## Ni2PdIrSi4 (space group Pm, no. 6)
SevenNet-l3i5 (machine-learned potential) results
bulk modulus: 167 GPa